Calculated properties

r2SCAN predicts that the (112) surface of YAgBi2 [P4/nmm] has a γ_surf of 0.59 J m⁻².
r2SCAN predicts that Mn3Ni [Pmm2] has a modulus of rigidity of 46 GPa and a Young's modulus (Y) of 120 GPa.
r2SCAN gives the SrMg8Al4(1 0 0) surface [I4/mmm] a γ_surf of 0.76 J m⁻².
r2SCAN gives the (010) surface of V2Mo13 [P-1] a γ_surf of 3.37 J m⁻².